First-principles data

When CH₂CH* dissociation into CH₂* and CH* on the Al/Ir-terminated IrAl(110) surface is calculated with rev-vdW-DF2, the length of the breaking C-C bond at the TS is 2.37 angstrom, the ν‡ (magnitude of the imaginary frequency, fixed slab) is 107 cm^-1, the net Bader charge of the adsorbate at the transition state is -1.16 e and the ΔZPE‡ (forward) is -0.10 eV.
When an O atom (bonded to 1 Ga and 2 Zn; 3.99 Å from the defect) at an O vacancy (charge +2; the missing O was bonded to 2 Ga and 1 Zn; nearest metals Ga at 1.9 Å, Ga at 2.0 Å, Zn at 2.2 Å, Zn at 3.1 Å and Ga at 3.2 Å) in Ga-Zn-O in the amorphous phase (Ga:Zn at. ratio 1:1) is calculated with r²SCAN (remark: not checked against measurements; a learned potential made the glass; without the cell's charged background, about 0.2 eV higher per unit of positive charge; with the core hole its sign may differ), the initial-state O 1s binding energy relative to the average for oxygen in the defect-free film is 0.25 eV and the O 1s binding energy shift in the initial-state approximation, relative to the same atom without the defect is 0.32 eV.
When an O atom (of a hydroxyl; neighbours Ga at 1.85 Å (which has 4 O), Zn at 2.12 Å (5 O); H at 0.968 Å; 0.97 Å from the defect) at interstitial H (charge +1; as a hydroxyl; nearest metals Ga at 2.4 Å, Zn at 2.5 Å, Zn at 2.8 Å, Zn at 2.9 Å and Zn at 2.9 Å) in amorphous multicomponent oxide with In, Ga and Zn cations in a mole ratio of 1:3:2 is calculated with r2SCAN ΔSCF (remark: a learned potential made the glass; without the cell's charged background, about 0.2 eV higher per unit of positive charge), the ΔBE(O 1s) relative to the O mean in the defect-free film is 1.59 eV.
When the reaction of [Zn(H₂O)₆]²⁺ with CH₅N in water to give [Zn(CH₅N)(H₂O)₅]²⁺ and H₂O (ligand, in any protonation state: methylamine) is calculated with PBE0-D3(BJ)/SMD//B3LYP-D4 with no outer waters (remark: the same calculation in ωB97M-V/SMD missed its lab check; the method's mean absolute error on like measurements is 8.8 log units), the binding constant expressed as log10 K at 25 °C is 4.0.